DFT results

| Formula | Symmetry | Case | Method | Computed energy of the lowest unoccupied state relative to the highest occupied state [eV] |
|---|---|---|---|---|
| monoclinic InAl2Sb3 | #6 | neutral Sb antisite on the In site (Sb_In) (site 2 of 2), 48-atom cell | CAM-B3LYP | 2.747 |
| rhombohedral PbSnS2 | #166 | neutral Pb antisite on the S site (Pb_S) (next to 6 Pb), 32-atom cell | HSE06 | 0.000 |